{"formula": "monoclinic Cd2Mg2SeTe3", "sg": "C2, no. 5", "case": "neutral Va_Te (site 1 of 3), relative to the pure elements, supercell of 32 atoms", "xc": "DFT-PBEsol", "defect formation energy [eV]": 2.84}
{"formula": "monoclinic indium orthoniobate (InNbO4)", "sg": "P2/c, no. 13", "case": "Re_Nb, on 1 of 4 sublattice sites", "xc": "mTASK", "total magnetic moment per cell [μB]": 2, "largest atomic spin magnetic moment [μB]": 1.796}
{"formula": "orthorhombic Ag3InMg2", "sg": "Cmmm, no. 65", "xc": "PET-OMAD-S (machine-learned potential)", "Voigt–Reuss–Hill shear modulus [GPa]": 20.30, "Young's modulus (Voigt–Reuss–Hill average) [GPa]": 55.60, "Poisson's ratio from the Hill-averaged bulk and shear moduli": 0.370}
{"formula": "hexagonal BiNa3Sb2Sr3", "sg": "P-62m, no. 189", "xc": "PET-OMat-S (machine-learned potential)", "compression modulus [GPa]": 27}
{"formula": "trigonal C2NbTa", "sg": "P31m, no. 157", "xc": "MVS", "DOS within ~0.4 eV of EF [states/eV per atom]": 0.443}
{"formula": "rhombohedral Te8TiZr3", "sg": "R-3m, no. 166", "case": "sheet, thickness of 2 layers", "xc": "HSE06+D3(BJ)", "calculated E_gap [eV]": 0.00}
{"formula": "cubic Al2NTi6", "sg": "Fm-3m, no. 225", "case": "Hf_Ti, on 1 of 24 sublattice sites", "xc": "hybrid DFT (HSE06)", "remark": "doubtful: the cells may differ in a second way, such as a distortion that only some of them made, so their differences needn't come from the stated change", "substitution energy E_sub [eV]": 0.08}
{"formula": "tetragonal Mg5Si3Sr2", "sg": "P4mm, no. 99", "case": "neutral H_i, 30-atom supercell", "xc": "hybrid DFT (HSE06)", "DOS within ~0.4 eV of EF [states/eV per atom]": 0.185}
{"formula": "monoclinic GaSbTe3", "sg": "P21/m, no. 11", "case": "sheet, 1L", "xc": "r²SCAN+D3(BJ)", "E_form [eV/atom]": -0.16}
{"formula": "monoclinic Ga6PSb5", "sg": "Pm, no. 6", "case": "Si_Ga (site 2 of 6), on 1 of 12 sublattice sites", "xc": "DFT (r2SCAN)", "DOS within ~0.4 eV of EF [states/eV per atom]": 0.081}
{"formula": "rhombohedral AsCo3O8", "sg": "R-3m, no. 166", "xc": "rev-vdW-DF2+U", "DOS within ~0.4 eV of EF [states/eV per atom]": 0.585, "spin polarization P close to the Fermi level [%]": 38.67, "largest atomic spin magnetic moment [μB]": 2.656}
{"formula": "trigonal Co5NiPd4", "sg": "P3m1, no. 156", "xc": "PET-OMat-S (machine-learned potential)", "Voigt–Reuss–Hill shear modulus [GPa]": 71.23, "Young's modulus (Voigt–Reuss–Hill average) [GPa]": 188.4, "elastic stiffness c11 [GPa]": 285.7, "elastic stiffness c12 [GPa]": 138.6, "elastic stiffness c13 [GPa]": 110.3, "elastic stiffness c33 [GPa]": 302.3}
{"formula": "chalcopyrite cadmium tin diphosphide", "case": "W_Sn, on 1 of 8 sublattice sites", "xc": "hybrid DFT (HSE06)", "substitution energy E_sub [eV]": 1.79}
{"formula": "triclinic La13Zn2", "sg": "P-1, no. 2", "xc": "SG4", "DOS within ~0.4 eV of EF [states/eV per atom]": 1.456}
{"formula": "hexagonal Ga3Ge2Mg3Pt", "sg": "P-62m, no. 189", "case": "(10-10) surface plane, 5.8 Å slab", "xc": "hybrid DFT (HSE06)", "calculated E_gap [eV]": 0.00}
{"formula": "tetragonal Fe4Si2Zr", "sg": "P42/mnm, no. 136", "case": "(0 0 1) surface plane, 7.3 Å slab", "xc": "DFT-PBEsol", "E_vac − EF [eV]": 4.72}